First-principles data

Q: What does DFT-PBEsol give for CrNi5C2N2 in Cm, monoclinic?
A: The density of states within about 0.2 eV of the Fermi level is 0.563 states/eV per atom.

Q: What does DFT-r2SCAN give for Pt6ZnSb in P4/mmm, tetragonal?
A: The volume is 15.7 Å³ per atom.

Task: estimate the DFT-r2SCAN result for Sc6Ru4FeCo in P4/mmm (+1% uniaxial strain along [100]) (remark: doubtful).
Answer: energy relative to the unstrained cell 0.564 meV/atom and uniaxial stress, positive in tension 0.955 GPa

Task: estimate the PET-OMat-S (machine-learned potential) result for MgAlAsSe in R3m.
Answer: formation energy -0.82 eV per atom